First-principles data

WMo$_3$Se$_4$Te$_4$ [Cm], ultrathin sheet, 1L; HSE06+D3 (remark: doubtful); ionisation energy: 5.85 eV
Ti$_5$N [C2/c]; r2SCAN+rVV10; cell volume per atom: 14.9 Å3/atom
La$_2$Au$_4$GaGe$_3$ [P-4m2], Cu dopant on a Ga site ($\mathrm{Cu_{Ga}}$), on 1 of 4 sublattice sites; HSEsol; DOS near E$_F$ (about ±0.4 eV): 0.286 states/eV per atom
Cs$_2$RuO$_2$Cl$_4$ [I4/mmm], (100) slab, 14.5 Å thick film; DFT-PBEsol; surface energy: 0.09 J m-2
La$_5$InSe$_4$ [I4/m], (110) slab, 13.7 Å thick film; DFT-HSE06; calculated band gap: 0.00 eV
Ti$_3$Sn$_6$S$_6$P$_2$Se$_{10}$ [Cm], widely separated impurity pair; rVV10; DOS near E$_F$ (about ±0.4 eV): 0.337 states/eV per atom; energy change ΔE on forming the pair from isolated defects: -0.376 eV
TaRu$_5$ [P-62m], (10-10) slab, 12.3 Å thick film; DFT-r2SCAN; workfunction: 4.49 eV
CaTiGeO5 [C2/c], In substituting for Ti, 1 in 4; DFT-r2SCAN; cell spin magnetic moment: 1 μ_B; largest on-site spin moment: 0.283 μ_B
gamma-Ti3O5 [C2/c], Rh substituting for Ti (site 1 of 2), 1 in 12; HISS; DOS near E$_F$ (about ±0.4 eV): 0.136 states/eV per atom
Pt3Cu2Al3 [P4mm], neutral Pt-on-Al antisite (next to 6 Al, 4 Cu and 2 Pt), 32-atom cell, from the pure elements; DFT-HSE06 (remark: doubtful: it includes the strain energy of another functional's geometry); formation energy E$_f$: -1.26 eV
Zr$_4$C$_2$NO [R-3m], neutral N vacancy ($\mathrm{V_{N}}$), periodic cell with 32 atoms; DFT-r2SCAN; mean outward relaxation of the nearest neighbours around the defect: 0.053 Å; max. displacement of host atoms: 0.056 Å
K$_2$NaScF$_6$, (100)-oriented film, ca. 12 Å thick; N12; calculated band gap: 4.93 eV
ScAsO$_3$ [R3m], Sn dopant on an As site ($\mathrm{Sn_{As}}$), on 1 of 7 sublattice sites; WC; cell spin magnetic moment: 1 μ_B; largest on-site spin moment: 0.103 μ_B
Ni2Cu2AlIn2 [Amm2]; DFT-r2SCAN; calculated density: 8.433 g/cc; average nearest-neighbor distance ⟨d$_{NN}$⟩: 2.581 Å; unit-cell edge length a: 4.364 Å; length of lattice vector b: 4.362 Å; cell length c: 20.73 Å; average nearest-neighbor distance around Al (CN = 14): 2.800 Å
PtTaNbTe$_6$ [Cm]; vdW-DF-C09; cell volume per atom: 26.7 Å3/atom
Ta$_3$NbTi$_2$C$_6$ [P3m1], neutral C vacancy ($\mathrm{V_{C}}$) (site 2 of 6), periodic cell with 48 atoms; DFT-r2SCAN; DOS near E$_F$ (about ±0.4 eV): 0.306 states/eV per atom
In$_3$SbTe$_6$ [P2$_1$/m], Sn dopant on a Sb site ($\mathrm{Sn_{Sb}}$), on 1 of 4 sublattice sites; r2SCAN+D3(BJ); unit-cell edge length a: 12.36 Å; length of lattice vector b: 4.241 Å; cell length c: 13.97 Å; mean dopant–neighbour distance over the 5 closest atoms: 3.151 Å; lattice volume change on a per-atom basis: -0.316 %
Ta$_2$O$_5$ [C2/m]; DFT-PBEsol; formation enthalpy: -2.77 eV per atom; vs observed: Ta2O5 (β, orthorhombic): formation enthalpy = -2047.3 kJ/mol
ZrNb2N [P4/nmm], (100) surface, 9.8 Å film; DFT-HSE06; DOS near E$_F$ (about ±0.2 eV): 0.545 states/eV per atom
Ga$_2$Al$_4$As$_5$Sb [Cm], Ge dopant on an As site ($\mathrm{Ge_{As}}$) (site 2 of 5), on 1 of 15 sublattice sites; DFT-PBEsol; energy of substitution: 1.44 eV
K$_3$H$_2$F [I4/mmm], neutral H vacancy ($\mathrm{V_{H}}$), vs. pure elements, 30 atoms/cell; MACE-MPA-0 (machine-learned potential); formation energy E$_f$: 1.04 eV
Ge$_3$C$_2$ [I-4m2], In dopant on a Ge site ($\mathrm{In_{Ge}}$) (site 1 of 4), doped with 3.33% indium; DFT-r2SCAN; DOS near E$_F$ (about ±0.4 eV): 0.080 states/eV per atom
Zr$_3$Ni$_4$Bi$_2$Sb$_2$ [I-42m]; GAM; electron band mass: 0.45 m_0
orthorhombic MnAl$_6$; optB86b-vdW; DOS near E$_F$ (about ±0.4 eV): 0.341 states/eV per atom